Calculated properties

Crystal; Symmetry; System; Functional; Remark; Result
Ga1 In1 Te3; Cmc2₁; -; r²SCAN+D3(BJ); -; "density 5.848 g/cm3; mean nearest-neighbour distance 2.674 Å; lattice constant a 4.233 Å; length of lattice vector b 21.86 Å; lattice constant c 6.962 Å; mean first-shell distance ⟨R⟩ for the Te site 2.802 Å"
hexagonal titanium diboride; -; -; PBEsol; doubtful; c-axis Drude plasma frequency 3.364 eV
Cl2 Sr2 Te1; P3̄m1; -; r²SCAN+D3(BJ); -; average volume per atom 31.6 A^3/atom
BaIr2Cd; R-3m; -; HSE06; -; "near-Fermi-level density of states (DOS, window half-width ≈ 0.2 eV) 0.317 states/eV per atom; isotropic shear modulus μ (Hill approximation) 30.17 GPa; aggregate Young's modulus Y (VRH) 81.06 GPa; elastic modulus C11 223.1 GPa; elastic modulus C12 107.8 GPa; elastic modulus C13 16.71 GPa"
Al1 Mg2 Na1 Se4; I4̄2m; -; PBEsol; -; computed smallest valence-to-conduction band gap at the same k-point 2.426 eV
Au1 Pd1; Pmmn; on the lattice of AuCu; r2SCAN; -; "mean nearest-neighbour distance 2.669 Å; average distance from the Pd site to its 11 nearest neighbors 2.713 Å"
Hg4 S1 Se1 Te2; Cm; -; r²SCAN0; doubtful: it includes the strain energy of another functional's geometry; enthalpy of mixing ΔH_mix from the Cm end members Hg₄SSe₃ and Hg₄STe₃ 6.366 meV per atom
BaGe2F6; Immm; -; PBEsol; without LO-TO splitting; highest Γ-point phonon frequency 366 cm^-1
Al1 Ga1 N4 Sc2; P4/mmm; -; PET-OMAD-S+D3(BJ) (machine-learned potential); -; heat of formation -1.43 eV/atom
Al3 Ge1 Zr2; Pmm2; -; r2SCAN; -; average volume per atom 18.1 A^3/atom
PdCuAl2; Fm-3m; -; RPA@r²SCAN; -; heat of formation -0.56 eV/atom
Na1 Rh1 S2; P3̄m1; -; PBEsol; -; average volume per atom 17.6 A^3/atom